DFT results

At the DFT (r2SCAN) level, phosphorus on the sulfur site in In2 Nb1 S6 Ta2 (space group C2) (1 in 18) (remark: doubtful: it includes the strain energy of another functional's geometry) shows a ΔE_sub of 1.59 eV.

At the DFT (r2SCAN) level, lead on the aluminum site (5-fold site) in Al3 Ba2 Ge4 Mg1 (space group C222) (1 in 9) shows a ΔE_sub of 0.80 eV.

At the DFT-PBEsol level, Sc2ZrO (space group P63/mmc) shows a density of states N(E) averaged over approximately EF ± 0.2 eV of 0.770 states/eV per atom, a modulus of rigidity (Hill average) of 59.19 GPa, a Hill-averaged Young's modulus of 149.9 GPa, a C11 of 207.7 GPa, a C12 of 65.10 GPa and a C13 of 52.35 GPa.

According to HISS, a neutral vacancy on the aluminum sublattice (8-fold site) in Al4 Co1 Cu1 Ti2 (space group R-3m) (32-atom cell) has a density of states N(E) averaged over approximately EF ± 0.4 eV of 0.223 states/eV per atom, a spin polarization around the Fermi energy of 16.80 %, a total magnetization of the cell of 11.01 μ_B and a maximum atom-resolved spin moment of 1.813 μ_B.

According to r²SCAN+rVV10, the (10-10) surface of WCoGe (space group P-62m) (5.2 Å film) has a net spin moment of 0.59 μB/atom.

According to DFT-PBEsol, antimony on the vanadium site in Mg1 O4 V2 (space group I41/amd) (1 in 8) (remark: doubtful) has a ΔE_sub of 4.32 eV.

At the MACE-MPA-0 (machine-learned potential) level, the (1 0 0) surface of Ge1 Hg1 Te4 Tl2 (space group I-42m) (12.5 Å film) shows a surface energy of 0.07 J m-2.

According to DFT (r2SCAN), a neutral vacancy on the carbon sublattice (site 3 of 3) in ordered Hf0.6Ti0.4C (space group Immm) (30-atom cell, from the pure elements) has an energy of formation of 0.65 eV.